Relaxed structures from a DFT study of the reaction SiH2Cl* → SiHCl* + H* (decomposition of an adsorbed fragment; the group's H moves to a surface Si atom that is three or more bonds from its site, and its Si atom bonds to a surface Si atom that is two bonds from its site) at the two atoms of one dimer (Si-SiH2Cl and Si-Cl) on otherwise clean Si(001)-2×1, with one Ge atom just under the site

They can include metastable forms and reference structures, such as a clean host or a free molecule. Learned potentials proposed many of the starting structures, and made any amorphous part.

A slab (Cl2GeH34Si112), relaxed in r2SCAN+rVV10 with the first 64 atoms held:
149
Lattice="15.3748 0 0 0 15.3748 0 0 0 25" pbc="T T F"
H 1.922 0.789 6
H 5.766 0.789 6
H 9.609 0.789 6
H 13.453 0.789 6
H 1.922 3.055 6
H 5.766 3.055 6
H 9.609 3.055 6
H 13.453 3.055 6
H 1.922 4.633 6
H 5.766 4.633 6
H 9.609 4.633 6
H 13.453 4.633 6
H 1.922 6.899 6
H 5.766 6.899 6
H 9.609 6.899 6
H 13.453 6.899 6
H 1.922 8.476 6
H 5.766 8.476 6
H 9.609 8.476 6
H 13.453 8.476 6
H 1.922 10.742 6
H 5.766 10.742 6
H 9.609 10.742 6
H 13.453 10.742 6
H 1.922 12.32 6
H 5.766 12.32 6
H 9.609 12.32 6
H 13.453 12.32 6
H 1.922 14.586 6
H 5.766 14.586 6
H 9.609 14.586 6
H 13.453 14.586 6
Si 1.922 1.922 6.968
Si 5.766 1.922 6.968
Si 9.609 1.922 6.968
Si 13.453 1.922 6.968
Si 1.922 5.766 6.968
Si 5.766 5.766 6.968
Si 9.609 5.766 6.968
Si 13.453 5.766 6.968
Si 1.922 9.609 6.968
Si 5.766 9.609 6.968
Si 9.609 9.609 6.968
Si 13.453 9.609 6.968
Si 1.922 13.453 6.968
Si 5.766 13.453 6.968
Si 9.609 13.453 6.968
Si 13.453 13.453 6.968
Si 0 1.922 8.327
Si 3.844 1.922 8.327
Si 7.687 1.922 8.327
Si 11.531 1.922 8.327
Si 0 5.766 8.327
Si 3.844 5.766 8.327
Si 7.687 5.766 8.327
Si 11.531 5.766 8.327
Si 0 9.609 8.327
Si 3.844 9.609 8.327
Si 7.687 9.609 8.327
Si 11.531 9.609 8.327
Si 0 13.453 8.327
Si 3.844 13.453 8.327
Si 7.687 13.453 8.327
Si 11.531 13.453 8.327
Si 3.862 0 9.69
Si 7.623 0 9.685
Si 11.543 -0.001 9.69
Si 15.311 0 9.682
Si 3.9 3.841 9.679
Si 7.671 3.844 9.688
Si 11.588 3.845 9.689
Si 15.352 3.844 9.685
Si 3.856 7.688 9.683
Si 7.63 7.686 9.681
Si 11.561 7.686 9.678
Si 15.312 7.688 9.682
Si 3.904 11.534 9.678
Si 7.675 11.533 9.686
Si 11.595 11.532 9.684
Si 15.359 11.532 9.685
Si 1.891 0.001 10.943
Si 1.947 3.843 10.939
Si 1.89 7.688 10.943
Si 9.594 7.683 10.926
Si 1.954 11.532 10.94
Si 9.641 11.532 10.947
Si 9.633 3.848 10.959
Si 9.574 15.369 10.951
Si 5.786 3.832 11.132
Si 13.478 3.846 11.145
Si 5.737 7.689 11.131
Si 13.431 7.688 11.144
Si 5.79 11.542 11.131
Si 13.484 11.532 11.142
Si 13.425 15.372 11.142
Si 5.741 0 11.151
Si 9.66 9.598 12.241
Si 1.922 1.923 12.269
Si 9.612 1.918 12.278
Si 1.909 5.764 12.267
Si 9.652 5.78 12.263
Si 1.926 9.612 12.27
Si 9.61 13.448 12.289
Si 1.926 13.453 12.269
Si 13.457 1.919 12.549
Si 5.713 5.758 12.52
Si 5.749 9.618 12.526
Si 5.768 1.923 12.563
Si 13.448 5.766 12.555
Si 13.455 9.614 12.55
Si 5.771 13.45 12.561
Si 13.455 13.453 12.553
Si 7.807 9.594 13.709
Si 0.107 1.815 13.806
Si 7.799 1.794 13.82
Si 3.734 2.033 13.808
Si 11.433 2.015 13.807
Si 3.715 5.653 13.803
Si 11.417 5.705 13.803
Ge 7.76 5.793 13.794
Si 0.099 5.874 13.806
Si 0.108 9.505 13.802
Si 3.74 9.723 13.809
Si 11.423 9.688 13.789
Si 3.74 13.345 13.808
Si 11.434 13.34 13.817
Si 0.11 13.558 13.804
Si 7.795 13.554 13.833
Si 2.855 0 14.54
Si 0.985 3.845 14.543
Si 2.85 7.692 14.533
Si 0.996 11.53 14.541
Si 10.544 15.364 14.55
Si 8.749 3.78 14.568
Si 8.727 11.553 14.575
Si 10.879 7.706 14.946
Si 8.473 7.742 14.992
Si 10.965 3.852 15.246
Si 0.633 -0.001 15.262
Si 3.209 3.843 15.273
Si 0.63 7.69 15.26
Si 3.221 11.534 15.273
Si 10.956 11.511 15.266
Si 8.318 15.365 15.28
Cl 11.583 7.711 16.904
H 6.054 7.746 17.045
Si 7.51 8.034 17.099
Cl 7.719 10.04 17.584
H 8.14 7.241 18.178

A slab (Cl2GeH34Si112), relaxed in r2SCAN+rVV10 with the first 64 atoms held:
149
Lattice="15.3748 0 0 0 15.3748 0 0 0 25" pbc="T T F"
H 1.922 0.789 6
H 5.766 0.789 6
H 9.609 0.789 6
H 13.453 0.789 6
H 1.922 3.055 6
H 5.766 3.055 6
H 9.609 3.055 6
H 13.453 3.055 6
H 1.922 4.633 6
H 5.766 4.633 6
H 9.609 4.633 6
H 13.453 4.633 6
H 1.922 6.899 6
H 5.766 6.899 6
H 9.609 6.899 6
H 13.453 6.899 6
H 1.922 8.476 6
H 5.766 8.476 6
H 9.609 8.476 6
H 13.453 8.476 6
H 1.922 10.742 6
H 5.766 10.742 6
H 9.609 10.742 6
H 13.453 10.742 6
H 1.922 12.32 6
H 5.766 12.32 6
H 9.609 12.32 6
H 13.453 12.32 6
H 1.922 14.586 6
H 5.766 14.586 6
H 9.609 14.586 6
H 13.453 14.586 6
Si 1.922 1.922 6.968
Si 5.766 1.922 6.968
Si 9.609 1.922 6.968
Si 13.453 1.922 6.968
Si 1.922 5.766 6.968
Si 5.766 5.766 6.968
Si 9.609 5.766 6.968
Si 13.453 5.766 6.968
Si 1.922 9.609 6.968
Si 5.766 9.609 6.968
Si 9.609 9.609 6.968
Si 13.453 9.609 6.968
Si 1.922 13.453 6.968
Si 5.766 13.453 6.968
Si 9.609 13.453 6.968
Si 13.453 13.453 6.968
Si 0 1.922 8.327
Si 3.844 1.922 8.327
Si 7.687 1.922 8.327
Si 11.531 1.922 8.327
Si 0 5.766 8.327
Si 3.844 5.766 8.327
Si 7.687 5.766 8.327
Si 11.531 5.766 8.327
Si 0 9.609 8.327
Si 3.844 9.609 8.327
Si 7.687 9.609 8.327
Si 11.531 9.609 8.327
Si 0 13.453 8.327
Si 3.844 13.453 8.327
Si 7.687 13.453 8.327
Si 11.531 13.453 8.327
Si 3.862 0 9.687
Si 7.624 0 9.683
Si 11.547 0 9.688
Si 15.311 0 9.683
Si 3.9 3.841 9.677
Si 7.673 3.844 9.687
Si 11.591 3.844 9.688
Si 15.353 3.843 9.685
Si 3.855 7.689 9.683
Si 7.63 7.687 9.681
Si 11.559 7.688 9.681
Si 15.311 7.688 9.682
Si 3.904 11.532 9.679
Si 7.674 11.532 9.687
Si 11.592 11.531 9.687
Si 15.357 11.533 9.685
Si 1.892 -0.001 10.941
Si 9.577 0.001 10.945
Si 1.948 3.842 10.938
Si 1.888 7.688 10.942
Si 9.591 7.687 10.93
Si 1.951 11.533 10.939
Si 9.636 3.847 10.956
Si 9.638 11.528 10.954
Si 5.74 0 11.145
Si 13.426 0 11.145
Si 5.786 3.834 11.129
Si 13.48 3.845 11.147
Si 5.737 7.691 11.129
Si 13.431 7.687 11.147
Si 5.791 11.537 11.133
Si 13.483 11.532 11.144
Si 1.928 1.921 12.266
Si 9.611 1.92 12.281
Si 1.915 5.762 12.265
Si 9.656 5.778 12.258
Si 1.925 9.613 12.266
Si 9.647 9.597 12.261
Si 1.927 13.452 12.268
Si 9.611 13.456 12.279
Si 5.713 5.761 12.514
Si 5.747 9.614 12.533
Si 5.768 1.923 12.556
Si 13.458 1.92 12.555
Si 13.455 5.763 12.559
Si 13.459 9.613 12.554
Si 5.767 13.451 12.553
Si 13.458 13.454 12.555
Si 7.792 9.587 13.747
Si 0.116 1.814 13.803
Si 7.793 1.798 13.819
Si 3.74 2.031 13.805
Si 11.432 2.024 13.815
Si 3.72 5.656 13.8
Si 11.421 5.698 13.8
Ge 7.762 5.799 13.781
Si 0.109 5.873 13.807
Si 0.114 9.499 13.805
Si 3.734 9.718 13.802
Si 11.425 9.682 13.793
Si 3.74 13.341 13.806
Si 11.43 13.355 13.813
Si 0.115 13.557 13.805
Si 7.791 13.57 13.816
Si 2.862 -0.001 14.539
Si 1 3.845 14.539
Si 2.856 7.689 14.54
Si 1.001 11.526 14.539
Si 8.725 11.569 14.537
Si 10.535 0.002 14.553
Si 8.736 3.787 14.566
Si 10.888 7.694 14.945
Si 8.486 7.726 15.005
Si 10.934 11.518 15.243
Si 0.638 -0.001 15.261
Si 3.225 3.844 15.27
Si 10.949 3.858 15.254
Si 0.632 7.687 15.27
Si 3.227 11.528 15.271
Si 8.307 15.37 15.282
Cl 11.589 7.693 16.908
Cl 5.508 7.8 16.931
Si 7.575 7.739 17.148
H 7.901 6.508 17.906
H 7.966 8.941 17.921

A slab (Cl2GeH34Si112), relaxed in r2SCAN+rVV10 with the first 64 atoms held:
149
Lattice="15.3748 0 0 0 15.3748 0 0 0 25" pbc="T T F"
H 1.922 0.789 6
H 5.766 0.789 6
H 9.609 0.789 6
H 13.453 0.789 6
H 1.922 3.055 6
H 5.766 3.055 6
H 9.609 3.055 6
H 13.453 3.055 6
H 1.922 4.633 6
H 5.766 4.633 6
H 9.609 4.633 6
H 13.453 4.633 6
H 1.922 6.899 6
H 5.766 6.899 6
H 9.609 6.899 6
H 13.453 6.899 6
H 1.922 8.476 6
H 5.766 8.476 6
H 9.609 8.476 6
H 13.453 8.476 6
H 1.922 10.742 6
H 5.766 10.742 6
H 9.609 10.742 6
H 13.453 10.742 6
H 1.922 12.32 6
H 5.766 12.32 6
H 9.609 12.32 6
H 13.453 12.32 6
H 1.922 14.586 6
H 5.766 14.586 6
H 9.609 14.586 6
H 13.453 14.586 6
Si 1.922 1.922 6.968
Si 5.766 1.922 6.968
Si 9.609 1.922 6.968
Si 13.453 1.922 6.968
Si 1.922 5.766 6.968
Si 5.766 5.766 6.968
Si 9.609 5.766 6.968
Si 13.453 5.766 6.968
Si 1.922 9.609 6.968
Si 5.766 9.609 6.968
Si 9.609 9.609 6.968
Si 13.453 9.609 6.968
Si 1.922 13.453 6.968
Si 5.766 13.453 6.968
Si 9.609 13.453 6.968
Si 13.453 13.453 6.968
Si 0 1.922 8.327
Si 3.844 1.922 8.327
Si 7.687 1.922 8.327
Si 11.531 1.922 8.327
Si 0 5.766 8.327
Si 3.844 5.766 8.327
Si 7.687 5.766 8.327
Si 11.531 5.766 8.327
Si 0 9.609 8.327
Si 3.844 9.609 8.327
Si 7.687 9.609 8.327
Si 11.531 9.609 8.327
Si 0 13.453 8.327
Si 3.844 13.453 8.327
Si 7.687 13.453 8.327
Si 11.531 13.453 8.327
Si 3.882 0.001 9.693
Si 7.655 0.002 9.695
Si 11.577 0.001 9.673
Si 15.331 0 9.676
Si 3.888 3.843 9.674
Si 7.651 3.845 9.681
Si 11.568 3.841 9.693
Si 15.343 3.842 9.691
Si 3.873 7.689 9.692
Si 7.636 7.687 9.686
Si 11.567 7.688 9.671
Si 15.328 7.688 9.674
Si 3.893 11.53 9.677
Si 7.652 11.53 9.682
Si 11.565 11.531 9.696
Si 15.345 11.533 9.691
Si 1.907 0 10.941
Si 9.633 0.004 10.941
Si 1.94 3.844 10.942
Si 1.899 7.689 10.943
Si 9.61 7.691 10.923
Si 1.943 11.531 10.943
Si 9.602 3.843 10.955
Si 9.6 11.525 10.963
Si 5.765 3.842 11.126
Si 13.445 7.687 11.12
Si 5.771 11.529 11.132
Si 13.458 11.54 11.15
Si 13.453 15.373 11.129
Si 5.767 0.003 11.158
Si 13.458 3.835 11.15
Si 5.752 7.693 11.157
Si 9.588 5.78 12.244
Si 1.924 1.922 12.269
Si 9.617 1.918 12.285
Si 1.908 5.767 12.269
Si 1.918 9.61 12.273
Si 9.569 9.591 12.27
Si 1.923 13.454 12.269
Si 9.616 13.461 12.276
Si 5.73 5.754 12.536
Si 13.465 5.772 12.533
Si 13.468 9.602 12.533
Si 5.764 13.443 12.549
Si 5.767 1.936 12.555
Si 13.454 1.905 12.555
Si 5.769 9.623 12.562
Si 13.451 13.467 12.557
Si 11.419 5.792 13.744
Si 0.109 1.806 13.803
Si 11.436 1.785 13.825
Si 3.737 2.039 13.807
Si 7.794 2.022 13.814
Si 3.72 5.655 13.801
Ge 7.783 5.709 13.807
Si 0.099 5.877 13.81
Si 0.105 9.498 13.81
Si 11.426 9.574 13.751
Si 3.736 9.723 13.806
Si 7.801 9.679 13.814
Si 3.738 13.34 13.805
Si 7.792 13.355 13.799
Si 0.108 13.567 13.803
Si 11.425 13.581 13.819
Si 2.864 0.002 14.536
Si 0.98 3.842 14.536
Si 10.51 3.791 14.538
Si 2.855 7.692 14.537
Si 0.984 11.533 14.537
Si 10.503 11.569 14.536
Si 8.675 15.373 14.549
Si 8.34 7.717 15.011
Si 10.74 7.685 14.984
Si 8.297 11.533 15.229
Si 0.641 -0.001 15.267
Si 3.201 3.848 15.269
Si 8.308 3.828 15.274
Si 0.631 7.687 15.27
Si 3.206 11.532 15.269
Si 10.901 15.369 15.298
Cl 11.564 7.658 16.891
H 6.072 7.363 17.173
Si 7.549 7.527 17.203
H 8.159 6.36 17.881
Cl 7.979 9.209 18.312

A slab (Cl2GeH34Si112), relaxed in r2SCAN+rVV10 with the first 64 atoms held:
149
Lattice="15.3748 0 0 0 15.3748 0 0 0 25" pbc="T T F"
H 1.922 0.789 6
H 5.766 0.789 6
H 9.609 0.789 6
H 13.453 0.789 6
H 1.922 3.055 6
H 5.766 3.055 6
H 9.609 3.055 6
H 13.453 3.055 6
H 1.922 4.633 6
H 5.766 4.633 6
H 9.609 4.633 6
H 13.453 4.633 6
H 1.922 6.899 6
H 5.766 6.899 6
H 9.609 6.899 6
H 13.453 6.899 6
H 1.922 8.476 6
H 5.766 8.476 6
H 9.609 8.476 6
H 13.453 8.476 6
H 1.922 10.742 6
H 5.766 10.742 6
H 9.609 10.742 6
H 13.453 10.742 6
H 1.922 12.32 6
H 5.766 12.32 6
H 9.609 12.32 6
H 13.453 12.32 6
H 1.922 14.586 6
H 5.766 14.586 6
H 9.609 14.586 6
H 13.453 14.586 6
Si 1.922 1.922 6.968
Si 5.766 1.922 6.968
Si 9.609 1.922 6.968
Si 13.453 1.922 6.968
Si 1.922 5.766 6.968
Si 5.766 5.766 6.968
Si 9.609 5.766 6.968
Si 13.453 5.766 6.968
Si 1.922 9.609 6.968
Si 5.766 9.609 6.968
Si 9.609 9.609 6.968
Si 13.453 9.609 6.968
Si 1.922 13.453 6.968
Si 5.766 13.453 6.968
Si 9.609 13.453 6.968
Si 13.453 13.453 6.968
Si 0 1.922 8.327
Si 3.844 1.922 8.327
Si 7.687 1.922 8.327
Si 11.531 1.922 8.327
Si 0 5.766 8.327
Si 3.844 5.766 8.327
Si 7.687 5.766 8.327
Si 11.531 5.766 8.327
Si 0 9.609 8.327
Si 3.844 9.609 8.327
Si 7.687 9.609 8.327
Si 11.531 9.609 8.327
Si 0 13.453 8.327
Si 3.844 13.453 8.327
Si 7.687 13.453 8.327
Si 11.531 13.453 8.327
Si 3.882 0.001 9.694
Si 7.655 0.001 9.697
Si 11.576 0 9.675
Si 15.331 0 9.676
Si 3.888 3.842 9.674
Si 7.65 3.845 9.682
Si 11.568 3.842 9.695
Si 15.343 3.842 9.691
Si 3.872 7.689 9.691
Si 7.636 7.687 9.687
Si 11.569 7.688 9.671
Si 15.328 7.687 9.673
Si 3.891 11.531 9.676
Si 7.651 11.53 9.681
Si 11.569 11.532 9.694
Si 15.344 11.534 9.69
Si 1.907 0.002 10.94
Si 9.632 0.002 10.947
Si 1.939 3.846 10.942
Si 1.899 7.69 10.94
Si 9.612 7.688 10.923
Si 1.941 11.534 10.941
Si 9.602 3.845 10.958
Si 9.602 11.528 10.955
Si 5.764 3.842 11.126
Si 13.447 7.686 11.12
Si 5.768 11.529 11.13
Si 13.459 11.539 11.149
Si 13.453 15.373 11.129
Si 5.767 0.002 11.161
Si 13.457 3.836 11.152
Si 5.751 7.692 11.155
Si 1.923 1.923 12.268
Si 9.614 1.919 12.287
Si 1.911 5.768 12.267
Si 9.587 5.781 12.254
Si 1.921 9.613 12.267
Si 9.575 9.594 12.259
Si 1.922 13.456 12.269
Si 9.611 13.455 12.281
Si 5.727 5.753 12.535
Si 13.468 5.774 12.537
Si 13.475 9.601 12.532
Si 5.766 1.936 12.557
Si 13.456 1.905 12.555
Si 5.764 9.623 12.556
Si 5.762 13.44 12.552
Si 13.453 13.466 12.557
Si 11.43 9.576 13.747
Si 0.11 1.807 13.804
Si 11.436 1.787 13.823
Si 3.736 2.038 13.807
Si 7.792 2.021 13.818
Si 3.719 5.657 13.799
Ge 7.775 5.703 13.813
Si 11.424 5.794 13.753
Si 0.106 5.882 13.81
Si 0.112 9.494 13.808
Si 3.732 9.718 13.798
Si 7.802 9.682 13.79
Si 3.736 13.338 13.806
Si 7.788 13.347 13.808
Si 0.108 13.567 13.804
Si 11.427 13.575 13.822
Si 2.863 0 14.536
Si 0.981 3.844 14.535
Si 10.509 3.792 14.541
Si 2.86 7.69 14.547
Si 0.985 11.531 14.534
Si 10.5 11.566 14.536
Si 8.672 15.369 14.548
Si 8.336 7.724 14.986
Si 10.731 7.69 14.981
Si 8.291 11.516 15.237
Si 0.641 -0.001 15.267
Si 3.202 3.849 15.266
Si 8.31 3.826 15.279
Si 0.629 7.688 15.282
Si 3.206 11.525 15.263
Si 10.895 15.369 15.291
Cl 11.498 7.688 16.917
Cl 5.436 8.109 16.948
Si 7.481 7.775 17.156
H 7.644 6.489 17.872
H 8.018 8.885 17.975

A slab (Cl2GeH34Si112), relaxed in r2SCAN+rVV10 with the first 64 atoms held:
149
Lattice="15.3748 0 0 0 15.3748 0 0 0 25" pbc="T T F"
H 1.922 0.789 6
H 5.766 0.789 6
H 9.609 0.789 6
H 13.453 0.789 6
H 1.922 3.055 6
H 5.766 3.055 6
H 9.609 3.055 6
H 13.453 3.055 6
H 1.922 4.633 6
H 5.766 4.633 6
H 9.609 4.633 6
H 13.453 4.633 6
H 1.922 6.899 6
H 5.766 6.899 6
H 9.609 6.899 6
H 13.453 6.899 6
H 1.922 8.476 6
H 5.766 8.476 6
H 9.609 8.476 6
H 13.453 8.476 6
H 1.922 10.742 6
H 5.766 10.742 6
H 9.609 10.742 6
H 13.453 10.742 6
H 1.922 12.32 6
H 5.766 12.32 6
H 9.609 12.32 6
H 13.453 12.32 6
H 1.922 14.586 6
H 5.766 14.586 6
H 9.609 14.586 6
H 13.453 14.586 6
Si 1.922 1.922 6.968
Si 5.766 1.922 6.968
Si 9.609 1.922 6.968
Si 13.453 1.922 6.968
Si 1.922 5.766 6.968
Si 5.766 5.766 6.968
Si 9.609 5.766 6.968
Si 13.453 5.766 6.968
Si 1.922 9.609 6.968
Si 5.766 9.609 6.968
Si 9.609 9.609 6.968
Si 13.453 9.609 6.968
Si 1.922 13.453 6.968
Si 5.766 13.453 6.968
Si 9.609 13.453 6.968
Si 13.453 13.453 6.968
Si 0 1.922 8.327
Si 3.844 1.922 8.327
Si 7.687 1.922 8.327
Si 11.531 1.922 8.327
Si 0 5.766 8.327
Si 3.844 5.766 8.327
Si 7.687 5.766 8.327
Si 11.531 5.766 8.327
Si 0 9.609 8.327
Si 3.844 9.609 8.327
Si 7.687 9.609 8.327
Si 11.531 9.609 8.327
Si 0 13.453 8.327
Si 3.844 13.453 8.327
Si 7.687 13.453 8.327
Si 11.531 13.453 8.327
Si 3.881 0 9.694
Si 7.655 0 9.696
Si 11.577 -0.001 9.674
Si 15.331 0 9.676
Si 3.889 3.843 9.675
Si 7.651 3.846 9.683
Si 11.564 3.843 9.697
Si 15.342 3.842 9.692
Si 3.873 7.688 9.691
Si 7.636 7.686 9.687
Si 11.568 7.687 9.671
Si 15.328 7.688 9.674
Si 3.892 11.531 9.675
Si 7.651 11.53 9.68
Si 11.571 11.533 9.692
Si 15.346 11.533 9.691
Si 1.906 0 10.941
Si 9.632 0 10.943
Si 1.939 3.845 10.942
Si 1.9 7.689 10.941
Si 9.611 7.683 10.923
Si 1.944 11.531 10.942
Si 9.599 3.848 10.965
Si 9.604 11.531 10.951
Si 13.453 -0.001 11.129
Si 5.765 3.843 11.129
Si 13.446 7.686 11.12
Si 5.768 11.53 11.128
Si 13.46 11.54 11.148
Si 5.767 0.002 11.159
Si 13.455 3.836 11.152
Si 5.751 7.69 11.156
Si 9.581 9.595 12.246
Si 1.923 1.922 12.269
Si 9.617 1.915 12.282
Si 1.906 5.768 12.268
Si 9.579 5.784 12.267
Si 1.921 9.61 12.271
Si 1.923 13.453 12.269
Si 9.613 13.455 12.279
Si 5.73 5.753 12.543
Si 13.461 5.774 12.537
Si 13.472 9.603 12.529
Si 5.763 13.442 12.55
Si 5.766 1.935 12.556
Si 13.454 1.905 12.555
Si 5.766 9.624 12.552
Si 13.452 13.466 12.556
Si 11.428 9.577 13.741
Si 0.107 1.807 13.803
Si 11.434 1.787 13.821
Si 3.737 2.037 13.806
Si 7.796 2.016 13.81
Si 3.717 5.656 13.801
Ge 7.77 5.71 13.838
Si 11.42 5.797 13.759
Si 0.099 5.879 13.809
Si 0.107 9.497 13.807
Si 3.738 9.721 13.805
Si 7.81 9.679 13.775
Si 3.737 13.341 13.805
Si 7.788 13.349 13.805
Si 0.108 13.566 13.804
Si 11.428 13.577 13.822
Si 2.863 0.001 14.537
Si 0.976 3.843 14.537
Si 10.509 3.792 14.541
Si 2.85 7.691 14.538
Si 0.983 11.532 14.537
Si 10.502 11.567 14.533
Si 8.674 15.368 14.547
Si 8.333 7.738 15.002
Si 10.731 7.697 14.984
Si 8.29 11.513 15.225
Si 0.64 -0.001 15.265
Si 3.198 3.847 15.265
Si 8.314 3.814 15.275
Si 0.627 7.688 15.272
Si 3.205 11.531 15.266
Si 10.898 15.37 15.291
Cl 11.527 7.707 16.904
H 6.108 8.45 17.111
Si 7.522 7.995 17.18
H 8.317 8.979 17.95
Cl 7.56 6.204 18.199

A slab (Cl2GeH34Si112), relaxed in r2SCAN+rVV10 with the first 64 atoms held:
149
Lattice="15.3748 0 0 0 15.3748 0 0 0 25" pbc="T T F"
H 1.922 0.789 6
H 5.766 0.789 6
H 9.609 0.789 6
H 13.453 0.789 6
H 1.922 3.055 6
H 5.766 3.055 6
H 9.609 3.055 6
H 13.453 3.055 6
H 1.922 4.633 6
H 5.766 4.633 6
H 9.609 4.633 6
H 13.453 4.633 6
H 1.922 6.899 6
H 5.766 6.899 6
H 9.609 6.899 6
H 13.453 6.899 6
H 1.922 8.476 6
H 5.766 8.476 6
H 9.609 8.476 6
H 13.453 8.476 6
H 1.922 10.742 6
H 5.766 10.742 6
H 9.609 10.742 6
H 13.453 10.742 6
H 1.922 12.32 6
H 5.766 12.32 6
H 9.609 12.32 6
H 13.453 12.32 6
H 1.922 14.586 6
H 5.766 14.586 6
H 9.609 14.586 6
H 13.453 14.586 6
Si 1.922 1.922 6.968
Si 5.766 1.922 6.968
Si 9.609 1.922 6.968
Si 13.453 1.922 6.968
Si 1.922 5.766 6.968
Si 5.766 5.766 6.968
Si 9.609 5.766 6.968
Si 13.453 5.766 6.968
Si 1.922 9.609 6.968
Si 5.766 9.609 6.968
Si 9.609 9.609 6.968
Si 13.453 9.609 6.968
Si 1.922 13.453 6.968
Si 5.766 13.453 6.968
Si 9.609 13.453 6.968
Si 13.453 13.453 6.968
Si 0 1.922 8.327
Si 3.844 1.922 8.327
Si 7.687 1.922 8.327
Si 11.531 1.922 8.327
Si 0 5.766 8.327
Si 3.844 5.766 8.327
Si 7.687 5.766 8.327
Si 11.531 5.766 8.327
Si 0 9.609 8.327
Si 3.844 9.609 8.327
Si 7.687 9.609 8.327
Si 11.531 9.609 8.327
Si 0 13.453 8.327
Si 3.844 13.453 8.327
Si 7.687 13.453 8.327
Si 11.531 13.453 8.327
Si 3.87 0.004 9.698
Si 7.63 0.005 9.699
Si 11.525 0.007 9.703
Si 15.309 -0.001 9.681
Si 3.895 3.834 9.67
Si 7.663 3.841 9.676
Si 11.607 3.831 9.665
Si 15.364 3.84 9.679
Si 3.855 7.696 9.676
Si 7.632 7.689 9.678
Si 11.574 7.703 9.664
Si 15.323 7.692 9.676
Si 3.908 11.528 9.69
Si 7.67 11.528 9.697
Si 11.568 11.522 9.706
Si 15.349 11.531 9.69
Si 1.952 3.839 10.941
Si 9.649 3.812 10.9
Si 1.896 7.688 10.942
Si 9.612 7.723 10.9
Si 1.948 11.53 10.943
Si 1.889 15.371 10.938
Si 9.564 0.031 11.002
Si 9.612 11.508 11
Si 5.771 3.818 11.116
Si 13.488 3.837 11.126
Si 5.731 7.704 11.119
Si 13.443 7.704 11.126
Si 13.418 15.369 11.138
Si 5.751 0.014 11.173
Si 5.797 11.527 11.161
Si 13.468 11.529 11.152
Si 9.727 5.768 12.103
Si 1.913 1.916 12.266
Si 9.546 1.974 12.34
Si 1.934 5.763 12.265
Si 1.916 9.608 12.27
Si 9.594 9.566 12.338
Si 1.917 13.452 12.269
Si 9.593 13.457 12.3
Si 13.455 1.918 12.538
Si 5.703 5.758 12.455
Si 13.501 5.771 12.503
Si 5.778 1.942 12.602
Si 5.761 9.595 12.577
Si 13.443 9.608 12.564
Si 5.763 13.453 12.569
Si 13.443 13.454 12.56
Ge 7.846 5.76 13.479
Si 11.462 5.766 13.68
Si 0.097 1.802 13.801
Si 3.722 2.028 13.805
Si 11.426 1.985 13.79
Si 3.742 5.652 13.805
Si 0.118 5.877 13.79
Si 0.102 9.495 13.809
Si 3.725 9.714 13.809
Si 11.408 9.66 13.824
Si 3.728 13.344 13.811
Si 11.416 13.354 13.826
Si 0.101 13.556 13.805
Si 7.784 13.557 13.839
Si 7.786 1.95 13.94
Si 7.76 9.499 13.905
Si 2.843 -0.001 14.545
Si 0.976 3.837 14.518
Si 2.854 7.679 14.539
Si 0.985 11.525 14.541
Si 8.694 11.536 14.592
Si 10.5 15.368 14.569
Si 10.856 7.654 14.927
Si 10.804 3.923 14.98
Si 8.407 4.03 15.03
Si 8.465 7.487 15.015
Si 10.913 11.513 15.238
Si 8.294 0.025 15.258
Si 3.187 3.84 15.253
Si 0.629 7.679 15.267
Si 3.208 11.529 15.27
Si 0.617 15.369 15.268
H 11.393 3.956 16.35
Si 7.851 5.787 16.607
Cl 5.797 5.877 16.886
Cl 11.631 7.532 16.858
H 8.441 5.783 17.974
